Computed values

VSn2TaTe8 [P2/m]; rev-vdW-DF2; mean atomic volume: 29.3 Å3/atom
Ta$_5$Mo$_4$Fe [P4/mmm, tetragonal], neutral Mo vacancy (8-fold site), 40-atom supercell; SOGGA; N(E) within ~0.4 eV of E$_F$: 0.773 states/eV per atom; electron spin polarization in an energy window around E$_F$: 6.39 %; total magnetization of the cell: 2.517 μ_B; maximum site-projected spin moment: 1.067 μ_B
ScCuB [Cmcm, orthorhombic]; r2SCAN+D3(BJ)-ATM; formation energy from the elements: -0.53 eV atom⁻¹
MgBe$_7$C$_4$ [P-43m, cubic]; GGA-PBEsol; hole effective mass (harmonic mean over directions): 0.349 mₑ; isotropic shear modulus μ (Hill approximation): 146.3 GPa; Young's modulus (Voigt–Reuss–Hill average): 346.4 GPa; largest normal-mode wavenumber at the simulation cell's Brillouin-zone center: 883.7 cm⁻¹; energy of mixing ΔE$_{mix}$ (reference states: Mg$_2$C and Be$_2$C, both in space group Fm-3m): 174.9 meV atom⁻¹; ν$_H$: 0.184